{"compound": "La6CoRu2Au", "space_group": "R3", "method": "DFT-r2SCAN", "ε2 at 0.5 eV excluding the intraband (Drude) term": 60, "ε2 at 0.75 eV excluding the intraband (Drude) term": 37, "ε2 at 1 eV excluding the intraband (Drude) term": 35, "ε2 at 1.25 eV excluding the intraband (Drude) term": 32, "ε2 at 1.5 eV excluding the intraband (Drude) term": 30, "ε2 at 2 eV excluding the intraband (Drude) term": 23}
{"compound": "Rb2TiSe2S", "space_group": "P-1, no. 2", "method": "r2SCAN+rVV10", "calculated minimum vertical gap between the valence and conduction bands [eV]": 1.49}
{"compound": "ZrTi2Co", "space_group": "P4/mmm, no. 123", "method": "DFT-r2SCAN", "plasma frequency [eV]": 4.18, "rms Fermi velocity ⟨v_F²⟩^(1/2) [×10⁵ m/s]": 3.54, "ρ0 × λ [×10⁻¹⁶ Ω m²]": 10.4, "minimum unscreened plasma frequency [eV]": 3.63, "maximum plasma energy ħω_p [eV]": 4.43, "product of bulk resistivity and mean free path (ρ0λ) along the optimal axis [×10⁻¹⁶ Ω m²]": 9.55}
{"compound": "Ca6Zn5Ge", "space_group": "Cmmm, no. 65", "method": "DFT-r2SCAN", "remark": "metallic, and in good metals electrons carry most of the heat", "ratio of bulk to shear moduli (K/G)": 1.43, "compressional wave velocity [km s⁻¹]": 4.53, "transverse sound velocity [km s⁻¹]": 2.73, "Debye sound velocity vD [km s⁻¹]": 3.02, "Debye temp. [K]": 310, "minimum lattice thermal conductivity κ_min [W/m·K]": 0.66}
{"compound": "Ca5AuSi2", "space_group": "I4/mcm, no. 140", "method": "DFT-r2SCAN", "gold 5d occupation number per atom": 9.9, "EF-referenced center of mass of the occupied Au 5d partial DOS [eV]": -4.51, "silicon 3p occupation number per atom": 4.0, "EF-referenced center of mass of the occupied Si 3p partial DOS [eV]": -1.87}
{"compound": "InGaSe3", "space_group": "P61, no. 169", "method": "r2SCAN+rVV10", "volume [Å^3/atom]": 26.5}
{"compound": "CaCu4P3", "space_group": "P4/mmm, no. 123", "method": "DFT-r2SCAN", "ε′(633 nm)": 6.7, "imaginary permittivity ε″ at 633 nm": 8.3}
{"compound": "Li2BaIn2Sn2", "space_group": "R-3m, no. 166", "method": "DFT-r2SCAN", "electronic DOS at the Fermi energy [per eV per atom]": 0.11}
{"compound": "Cs2SrPbBr6", "space_group": "P4/mmm", "method": "r2SCAN shifted to the HSE06 gap+SOC", "calculated absorption onset relative to the band gap [eV]": 0.01, "optical absorption edge at 10 μm⁻¹ (direct transitions only) [eV]": 3.34, "absorption coefficient at 589 nm from direct transitions [per μm]": 4.2, "ideal solar cell efficiency for a 0.5 μm thick absorber with direct absorption only [%]": 24.2}
{"compound": "C16H18BrNO4", "space_group": "P21, no. 4", "method": "DFT-HSE06", "calculated energy band gap [eV]": 3.34}
{"compound": "LaMg10Zn2", "space_group": "Fmmm, no. 69", "method": "DFT-r2SCAN", "unscreened free-carrier plasma energy ħω_p [eV]": 4.21, "lowest unscreened intraband plasma energy over electric-field directions [eV]": 3.42, "lowest plasmon energy ħω_pl [eV]": 11.12, "plasmonic quality factor −ε1/ε2 at 633 nm": 1.0, "solar absorptance αs (opaque) [%]": 24, "visible light transmittance of a 10 nm film [%]": 20}
{"compound": "Cu5Au2Ge", "space_group": "I4/mmm", "method": "DFT-r2SCAN", "lightness (L*)": 83, "CIELAB red-green coordinate a*": 3, "b* coordinate in CIELAB colour space": 8, "chroma C*": 9}
{"compound": "Sc5ZrRu4", "space_group": "P4/mmm", "method": "DFT-r2SCAN", "shortest Sc–Ru bond length [Å]": 2.69, "first-neighbor distance r(Zr–Zr) [Å]": 3.21}
{"compound": "Ca2Mg3Pt2Sn", "space_group": "Cm, no. 8", "method": "DFT-r2SCAN", "wavelength of the dip in R(λ) [nm]": 410, "reflectance at the local minimum of the reflection spectrum [%]": 46}
{"compound": "NpCu5Al7", "space_group": "Imm2, no. 44", "method": "DFT-r2SCAN", "aluminum 3p occupation number per atom": 2.3, "EF-referenced center of mass of the occupied Al 3p partial DOS [eV]": -4.01}
{"compound": "Cs2Li2TiTe4", "space_group": "C222, no. 21", "method": "r2SCAN+rVV10", "calculated minimum vertical gap between the valence and conduction bands [eV]": 1.52, "calculated band gap in the presence of spin-orbit coupling [eV]": 1.40}